- monoclinic hafnium(IV) oxide in P2₁/c, Sn_Hf-Oᵢ pair, charge -2, atom: Hf with 8 O at 2.05 to 2.37 Å, 2.1 Å from the defect: HSE06 ΔSCF on r²SCAN geometries (remark: such values missed their lab check, which had only other elements; the frozen core may make Hf's shifts 10 to 20% too large) Hf 4f core-electron binding energy shift (ΔCEBE) relative to the pristine lattice -0.66 eV
- hafnon (hafnium(IV) silicate), N_O-Hᵢ pair, charge 0, atom: Hf with 7 O at 2.09 to 2.31 Å, 1 N at 2.17 Å and 1 H at 2.40 Å, 2.2 Å from the defect: PBEsol ΔSCF on r²SCAN geometries (remark: such values missed their lab check, which had only other elements; the frozen core may make Hf's shifts 10 to 20% too large) Hf 4f core-electron binding energy shift (ΔCEBE) relative to the pristine lattice -0.20 eV
- amorphous Al₂O₃ capped with amorphous HfO₂, Hf atom (bonded to 5 O at 1.98 to 2.25 Å; 2.3 Å from the defect's centre; 2.0 Å into the amorphous HfO2 from the interface) at an O vacancy (charge +2; 3.1 Å into the amorphous HfO2 from the interface) in a stack: PBEsol ΔSCF on HSE06 geometries (remark: atoms' shifts narrowly missed their lab check; one small model of the interface; the frozen core made Hf's shifts 21% too large in test molecules) Hf 4f core-level shift relative to the same atom in the defect-free structure 1.15 eV, initial-state part of the defect-induced Hf 4f BE shift (same atom, with vs. without the defect) 1.16 eV, final-state term of ΔE_B(Hf 4f) relative to the same atom in the defect-free model -0.01 eV
- amorphous SiO₂ capped with amorphous Hf₀.₅Zr₀.₅O₂, Hf atom (bonded to 5 O at 1.98 to 2.14 Å; 0.9 Å into the amorphous Hf0.5Zr0.5O2 from the interface) in a stack: r²SCAN ΔSCF on HSE06 geometries (remark: atoms' shifts narrowly missed their lab check; one small model of the interface; the frozen core made Hf's shifts 21% too large in test molecules) hafnium 4f binding energy minus its average over the interior of the amorphous Hf₀.₅Zr₀.₅O₂ layer 0.17 eV
- amorphous InGaZnO₄ capped with amorphous HfO₂, Hf atom (bonded to 5 O at 1.96 to 2.12 Å; 2.9 Å from the defect's centre; 2.2 Å into the amorphous HfO2 from the interface) at an O vacancy with added H (charge +3; 0.2 Å into the amorphous InGaZnO4 from the interface) in a stack: r²SCAN ΔSCF on HSE06 geometries (remark: atoms' shifts narrowly missed their lab check; one small model of the interface; includes a wider rearrangement of the stack; atoms move off their sites; the passivant doesn't stay bonded at the defect; the frozen core made Hf's shifts 21% too large in test molecules) Hf 4f core-level shift relative to the same atom in the defect-free structure 0.17 eV
- amorphous In₂O₃ capped with amorphous HfO₂, Hf atom (bonded to 6 O at 2.04 to 2.33 Å; 1.9 Å from the defect's centre; 0.4 Å into the amorphous HfO2 from the interface) at an O vacancy with added 2 H (charge +4; 0.3 Å into the amorphous In2O3 from the interface) in a stack: PBEsol ΔSCF on HSE06 geometries (remark: atoms' shifts narrowly missed their lab check; one small model of the interface; includes a wider rearrangement of the stack; atoms move off their sites; the passivant doesn't stay bonded at the defect; the frozen core made Hf's shifts 21% too large in test molecules) core-level shift (CLS) of Hf 4f from its mean binding energy inside the pristine (defect-free) amorphous HfO₂ 0.34 eV, initial-state contribution to the Hf 4f core-level shift relative to the mean line position inside defect-free amorphous HfO₂ 0.37 eV, final-state term in ΔE_B(Hf 4f), taking the interior mean of the defect-free amorphous HfO₂ as zero -0.03 eV
- a-HfO₂/1L-WSe₂ heterostructure, Hf atom (bonded to 7 O at 1.99 to 2.26 Å; 2.2 Å into the amorphous HfO2 from the interface) in a stack: PBEsol ΔSCF on HSE06+D3(BJ) geometries (remark: atoms' shifts narrowly missed their lab check; one small model of the interface; the frozen core made Hf's shifts 21% too large in test molecules) hafnium 4f binding energy minus its average over the interior of the amorphous HfO₂ layer 0.06 eV, initial-state shift ΔE_B of the Hf 4f level relative to its mean in the interior of the amorphous HfO₂ 0.10 eV, final-state part of the Hf 4f CLS (vs. a-HfO₂ interior mean) -0.04 eV
- HfO₂ on the Ga-terminated (001) face of GaAs, Hf atom (bonded to 7 O at 1.99 to 2.83 Å; 2.9 Å into the amorphous HfO2 from the interface) in a stack: r²SCAN ΔSCF on HSE06 geometries (remark: atoms' shifts narrowly missed their lab check; one small model of the interface; the frozen core made Hf's shifts 21% too large in test molecules) hafnium 4f binding energy minus its average over the interior of the amorphous HfO₂ layer -0.23 eV
- TiN(001)/a-HfO₂/TiN(001) stack with 5.2 extra O atoms per nm², Hf atom (bonded to 7 O at 2.04 to 2.35 Å; 2.8 Å from the defect's centre; 3.5 Å into the amorphous HfO2 from the electrode's outer plane) at H on O's site (2.6 Å into the amorphous HfO2 from the electrode's outer plane) in a stack: LAK ΔSCF on r²SCAN geometries (remark: atoms' shifts narrowly missed their lab check; one small model of the interface; the stack has a lower, rebuilt form; atoms move off their sites; a final state screened by an electron from the metal, up to 1 eV under the poorly screened one; the shift's zero is unsure by a few tenths of an eV; the frozen core made Hf's shifts 21% too large in test molecules) Hf 4f core-level shift relative to the mean binding energy 3 to 5.5 Å from the metal in defect-free amorphous HfO₂ 0.51 eV
- amorphous HfO₂ capped with amorphous La₂O₃, Hf atom (bonded to 6 O at 2.02 to 2.35 Å; 5.0 Å into the amorphous HfO2 from the interface) in a stack: HSE06 ΔSCF (remark: atoms' shifts narrowly missed their lab check; one small model of the interface; the frozen core made Hf's shifts 21% too large in test molecules) hafnium 4f binding energy minus its average over the interior of the amorphous HfO₂ layer -0.28 eV
- amorphous In₃GaZn₂O₈ capped with amorphous HfO₂, Hf atom (bonded to 6 O at 1.98 to 2.51 Å; 2.5 Å from the defect's centre; 2.5 Å into the amorphous HfO2 from the interface) at interstitial H (charge +1; 0.2 Å into the amorphous HfO2 from the interface) in a stack: PBEsol ΔSCF on HSE06 geometries (remark: atoms' shifts narrowly missed their lab check; one small model of the interface; the frozen core made Hf's shifts 21% too large in test molecules) Hf 4f core-level shift relative to the same atom in the defect-free structure 0.38 eV, initial-state part of the defect-induced Hf 4f BE shift (same atom, with vs. without the defect) 0.37 eV, final-state term of ΔE_B(Hf 4f) relative to the same atom in the defect-free model 0.01 eV
- HfZrO4 in Pc, C on O's site next to C on O's site, polar orthorhombic phase, Hf and Zr in alternate (001) planes, charge -2, on the O site with 2 Hf at 2.12 to 2.24 Å and 2 Zr at 2.15 to 2.26 Å and the O site with 2 Zr at 2.03 to 2.16 Å and 1 Hf at 2.13 Å, atom: Hf with 5 O at 2.04 to 2.20 Å and 2 C at 2.15 to 2.24 Å, 2.1 Å from the defect: r²SCAN ΔSCF (remark: such values missed their lab check, which had only other elements; the frozen core may make Hf's shifts 10 to 20% too large) Hf 4f core-electron binding energy shift (ΔCEBE) relative to the pristine lattice -1.55 eV, initial-state contribution to the Hf 4f core-level shift relative to the perfect crystal -1.11 eV, final-state relaxation contribution to the Hf 4f BE shift from the perfect-lattice value -0.44 eV
- Ru/a-HfO₂/Ru junction with (0001)-oriented electrodes, Hf atom (bonded to 5 O at 2.03 to 2.15 Å and 3 Ru at 3.05 to 3.57 Å; 2.8 Å into the amorphous HfO2 from the electrode's outer plane) in a stack: LAK ΔSCF on r²SCAN geometries (remark: atoms' shifts narrowly missed their lab check; one small model of the interface; the stack has a lower, rebuilt form; the shift's zero is unsure by a few tenths of an eV; the frozen core made Hf's shifts 21% too large in test molecules) Hf 4f XPS chemical shift referenced to the average binding energy of amorphous HfO₂ sites 3 to 5.5 Å from the metal -0.35 eV
- Al-doped HfO₂/SiO₂ bilayer on the Si(001) substrate, Hf atom (bonded to 5 O at 1.99 to 2.14 Å; 2.6 Å into the amorphous HfO2 from the SiO2/HfO2 interface nearest the channel's lower face) in a stack: r²SCAN ΔSCF on HSE06 geometries (remark: atoms' shifts narrowly missed their lab check; one small model of the interface; a final state kept from drawing electrons into an empty level; the frozen core made Hf's shifts 21% too large in test molecules) hafnium 4f binding energy minus its average over the interior of the amorphous HfO₂ layer -0.12 eV
- amorphous HfO2 on monolayer MoS2, Hf atom (bonded to 6 O at 1.93 to 2.26 Å; 6.6 Å into the amorphous HfO2 from the interface) in a stack: PBEsol ΔSCF on HSE06+D3(BJ) geometries (remark: atoms' shifts narrowly missed their lab check; one small model of the interface; the frozen core made Hf's shifts 21% too large in test molecules) hafnium 4f binding energy minus its average over the interior of the amorphous HfO₂ layer 0.08 eV, initial-state shift ΔE_B of the Hf 4f level relative to its mean in the interior of the amorphous HfO₂ 0.04 eV, final-state part of the Hf 4f CLS (vs. a-HfO₂ interior mean) 0.04 eV
- HfO2 on Si(001), Hf atom (bonded to 7 O at 2.05 to 2.25 Å; 5.9 Å into the amorphous HfO2 from the interface) in a stack: HSE06 ΔSCF (remark: atoms' shifts narrowly missed their lab check; one small model of the interface; the frozen core made Hf's shifts 21% too large in test molecules) hafnium 4f binding energy minus its average over the interior of the amorphous HfO₂ layer 0.06 eV
- amorphous InGa₃Zn₂O₈ capped with amorphous HfO₂, Hf atom (bonded to 7 O at 2.03 to 2.28 Å; 0.2 Å into the amorphous HfO2 from the interface) in a stack: PBEsol ΔSCF on HSE06 geometries (remark: atoms' shifts narrowly missed their lab check; one small model of the interface; the frozen core made Hf's shifts 21% too large in test molecules) hafnium 4f binding energy minus its average over the interior of the amorphous HfO₂ layer -0.47 eV, initial-state shift ΔE_B of the Hf 4f level relative to its mean in the interior of the amorphous HfO₂ -0.49 eV, final-state part of the Hf 4f CLS (vs. a-HfO₂ interior mean) 0.02 eV
- monoclinic HfO2(010) between Pt(111) electrodes, Hf atom (bonded to 4 O at 1.97 to 2.12 Å and 2 Pt at 2.67 to 3.29 Å; 2.7 Å into the monoclinic HfO2(010) from the electrode's outer plane) in a stack: PBEsol ΔSCF on r²SCAN geometries (remark: atoms' shifts narrowly missed their lab check; one small model of the interface; the shift's zero is unsure by a few tenths of an eV; the frozen core made Hf's shifts 21% too large in test molecules) Hf 4f binding energy shift relative to the average in monoclinic HfO₂(010) at 3 to 5.5 Å from the metal -0.22 eV, initial-state component of the Hf 4f binding-energy shift, referenced to the average peak position in m-HfO₂(010) between 3 and 5.5 Å from the metal 0.26 eV, final-state relaxation contribution to the Hf 4f XPS chemical shift from the average peak position 3 to 5.5 Å away from the metal in monoclinic HfO₂(010) -0.48 eV
- amorphous InGaZn₄O₇ capped with amorphous HfO₂, Hf atom (bonded to 6 O at 1.95 to 2.43 Å; 5.9 Å into the amorphous HfO2 from the interface) in a stack: HSE06 ΔSCF (remark: atoms' shifts narrowly missed their lab check; one small model of the interface; the frozen core made Hf's shifts 21% too large in test molecules) hafnium 4f binding energy minus its average over the interior of the amorphous HfO₂ layer 0.29 eV